Simulation summary

When interstitial As at the Σ5 (310)[001] symmetric tilt grain boundary in diamond-cubic Si (in charge state 0, with 0.94 nm² of boundary area per solute atom) is calculated with DFT (PBEsol) (remark: not checked against measurements), the solute trapping energy at the most stable trap site relative to an interstitial site in bulk Si, negative if trapped is -1.30 eV.